| crystal | space group | system | method | result |
|---|---|---|---|---|
| La2FeRuAl6 | P4/mmm, #123 | 1 + 1 superlattice | MACE-MPA-0 (machine-learned potential) | arithmetic mean of the Voigt and Reuss shear moduli 51.32 GPa; Young's modulus (Voigt–Reuss–Hill average) 129.1 GPa; ν_VRH 0.257; vL (polycrystal) 5.662 km/s; transverse elastic wave velocity in the polycrystal 3.236 km/s; θD from the mean sound velocity 393.0 K |
| Ta2Zr2In2AlGa | P4mm, #99 | 1 + 1 superlattice | PET-OMAD-S (machine-learned potential) | arithmetic mean of the Voigt and Reuss shear moduli 38.11 GPa; Young's modulus (Voigt–Reuss–Hill average) 103.8 GPa; elastic constant C11 213.1 GPa; elastic constant C12 60.31 GPa; elastic constant C13 103.4 GPa; elastic constant C33 166.7 GPa |